Simulation summary

At the DFT-r2SCAN level, Co4ZnSi3 [R3] shows a density ρ of 7.28 g/cm3, an E_compound − E_competing phases of 33 meV per atom and a Fermi-level density of states of 0.21 per eV per atom.

According to vdW-DF-cx, Sb3Se4 [C2/m] has a V/N of 26.9 Å³/atom.

According to r²SCAN+U, RhNi3Li2O8 [C2/m] has a bulk modulus of 133 GPa.

According to r²SCAN+rVV10, the (11-20) surface of Pt2TlBi [P-6m2] has a work function of 4.45 eV.

At the anisotropic Eliashberg theory in PBEsol level, Ta5Ba2O9 [P4/mmm] shows an anisotropic Eliashberg Tc of 0.1 K.

According to DFT-r2SCAN, Cu3Ni2Ba [P6/mmm] has a G of 39 GPa and a Young's modulus of 103 GPa.

At the DFT-r2SCAN level, the (211) surface of Ni3Si [Pm-3m] (no spin) shows a surface energy σ of 2.45 J/m^2.

According to DFT-r2SCAN, Al2GeTe [I-42d] has a density ρ of 3.94 g/cm3, an E_compound − E_competing phases of -5 meV per atom and a cohesive energy (E_coh) of 3.60 eV per atom.

At the DFT-r2SCAN level, Mg2Rh3Si [Cmmm] shows a ΔHf of -0.77 eV per atom.

According to rev-vdW-DF2, Ge5Te6 [R-3m] has a ΔHf of -0.08 eV per atom.

According to r²SCAN+rVV10, Bi2Ag3K3 [R-3m] has a bulk modulus of 22 GPa.

At the DFT-r2SCAN level, a (111) slab of α-Ca3N2 shows a surface energy σ of 0.78 J/m^2.

At the r²SCANh level, ZnCa4O5 [I4] shows a computed bandgap of 4.77 eV.

At the r²SCAN+rVV10 level, Ba3Br4Cl2 [P1] shows a V/N of 31.7 Å³/atom.

At the DFT-HSE06 level, CaO3 [Aea2] shows a V/N of 12.2 Å³/atom.

At the DFT-r2SCAN level, FeMn4Ge3 [P-31m] shows a computed bandgap of 0.00 eV.